TiTa2MoAl8 (space group Imm2) was studied in GGA-PBE (remark: doubtful: it includes the strain energy of another functional's geometry), where its ΔEf equals -0.25 eV per atom.
HfV2Ni9 (space group R-3m) was studied in GGA-PBE, where its ΔEf equals -0.29 eV per atom.
CuAu-I-type Ga2SbAs was studied in PBE+D3(BJ), where its ΔEf equals -0.19 eV per atom.
Within PBE+D3(BJ), MgCdAlGa3S8 (space group R3m) (remark: doubtful: it includes the strain energy of another functional's geometry) is found to have a ΔEf of -0.92 eV per atom.
HfTiTe4 (space group P-3m1) was studied in optB88-vdW (remark: doubtful: it includes the strain energy of another functional's geometry), where its ΔEf equals -0.77 eV per atom.
Lu2Fe4SnSi3 (space group Pma2) was studied in GGA-PBE, where its ΔEf equals -0.48 eV per atom.
CaGe2 (space group P-3m1) was studied in PET-OMAD-S (machine-learned potential), where its ΔEf equals -0.51 eV per atom.
Within MACE-MPA-0 (machine-learned potential), CsCeO2 (space group P4/mmm) (remark: doubtful: it relaxed to a cell whose proportions differ from the given one's by over 8%) is found to have a ΔEf of -2.47 eV per atom.
Pt2Hg2O7 (space group Fd-3m) was studied in GGA-PBE, where its ΔEf equals -0.41 eV per atom.
Sn5C3 (space group P-43m) was studied in GGA-PBEsol, where its ΔEf equals 0.94 eV per atom.
Within WC, Cu2SnP2Cl2 (space group Fmm2) (remark: doubtful: it includes the strain energy of another functional's geometry) is found to have a ΔEf of -0.18 eV per atom.
GaAl2BN4 (space group Pmm2) was studied in r²SCAN (remark: doubtful: it includes the strain energy of another functional's geometry), where its ΔEf equals -0.65 eV per atom.
BaSnF6 (space group P2/m) was studied in r²SCAN, where its ΔEf equals -3.00 eV per atom.
Within GGA-PBEsol, Ta3Nb5P8 (space group P3m1) is found to have a ΔEf of -1.06 eV per atom.
Within MACE-MPA-0 (machine-learned potential), LaYAl2O6 (space group P-3m1) is found to have a ΔEf of -3.29 eV per atom.
Within GGA-PBE, YAlO3 (space group R-3c) (initial space group R-3c) is found to have a ΔEf of -3.28 eV per atom. Measurements on YAlO3 (perovskite, Pnma) find a formation enthalpy of -1813.4 kJ/mol (298 K).
MgZnSe2 (space group P3m1) (P3m1 order with 12% unlike pairs) was studied in SCAN (remark: doubtful: it includes the strain energy of another functional's geometry), where its ΔEf equals -1.09 eV per atom.
Within GGA-PBE, Sr2RuNbO6 (space group I4/m) is found to have a ΔEf of -2.45 eV per atom.
Within PBE+D3, InN (space group P-6m2) (remark: doubtful: it includes the strain energy of another functional's geometry) is found to have a ΔEf of 0.60 eV per atom. When InN (wurtzite, P63mc) is measured, the formation enthalpy is -19.3 kJ/mol.
Within DFT-LDA, RuPtNi6 (space group Pmm2) (remark: doubtful: it includes the strain energy of another functional's geometry) is found to have a ΔEf of 0.05 eV per atom.
Within vdW-DF-cx, NbPt2Te6 (space group C2/m) is found to have a ΔEf of -0.21 eV per atom.
HfTi2Nb2N5 (space group R-3m) was studied in PET-MAD-S 1.6 (machine-learned potential), where its ΔEf equals -1.64 eV per atom.
FeCoPt3Ni3 (space group P-4m2) was studied in SevenNet-l3i5 (machine-learned potential), where its ΔEf equals -0.11 eV per atom.
Al2SeS (space group R3m) was studied in PET-OMAD-S+D3(BJ) (machine-learned potential), where its ΔEf equals -0.74 eV per atom.